Within r2SCAN meta-GGA, Gd3BiO3 (C2/m, no. 12) is found to have a maximum local moment m_max of 6.86 Bohr magnetons, a μ0M of 0.00 T and a magnetic energy difference ΔE = E_other − EFM (lowest-energy other order) of -9 meV per magnetic atom.
BaThV2O6 (P21/m, no. 11) was studied in r2SCAN+U, where its maximum local moment m_max equals 1.50 Bohr magnetons, its μ0M equals 0.00 T and its magnetic energy difference ΔE = E_other − EFM (lowest-energy other order) equals -13 meV per magnetic atom.
Mn2SbTe (P-6m2, no. 187) was studied in r2SCAN meta-GGA (remark: the magnetic order is undecided), where its maximum local moment m_max equals 4.21 Bohr magnetons, its μ0M equals 0.00 T, its magnitude of the spin polarisation P at the Fermi energy equals 0.00 % and its magnetic energy difference ΔE = E_other − EFM (lowest-energy other order) equals -2 meV per magnetic atom.
Within r2SCAN+U, CuRuO2 (P21/m, no. 11) is found to have a maximum local moment m_max of 0.64 Bohr magnetons, a μ0M of 0.00 T and a magnetic energy difference ΔE = E_other − EFM (lowest-energy other order) of -1.3 meV per magnetic atom.
SrPbLa2Ni2Ru2O12 (P1) was studied in r2SCAN meta-GGA, where its maximum local moment m_max equals 1.62 Bohr magnetons, its μ0M equals 0.00 T and its magnetic energy difference ΔE = E_other − EFM (lowest-energy other order) equals -21 meV per magnetic atom.
Within r2SCAN meta-GGA, Fe2NiH (Immm) is found to have a maximum local moment m_max of 2.73 Bohr magnetons, a μ0M of 1.97 T, a magnitude of the spin polarisation P at the Fermi energy of 66 % and a magnetic energy difference ΔE = E_other − EFM (lowest-energy other order) of 52 meV per magnetic atom.
Bi2MoTe2 (R-3m, no. 166) was studied in r2SCAN+rVV10, where its maximum local moment m_max equals 2.23 Bohr magnetons, its μ0M equals 0.00 T, its magnitude of the spin polarisation P at the Fermi energy equals 0.00 % and its magnetic energy difference ΔE = E_other − EFM (lowest-energy other order) equals -6 meV per magnetic atom.
Within r2SCAN meta-GGA, CaY2Ni2 (R-3m, no. 166) is found to have a maximum local moment m_max of 0.26 Bohr magnetons, a μ0M of 0.00 T, a magnitude of the spin polarisation P at the Fermi energy of 0.00 % and a magnetic energy difference ΔE = E_other − EFM (lowest-energy other order) of -7.3 meV per magnetic atom.